With HSE06, we obtain for FeMnO7Sr3 (Cmmm, No. 65) (remark: doubtful: it includes the strain energy of another functional's geometry) an energy relative to the I4mm order of -1.806 meV/atom.
With PBEsol, we obtain for CoFeGaZr (F-43m, No. 216) a lowest optical phonon at the zone centre (negative if imaginary) of 208.4 cm⁻¹.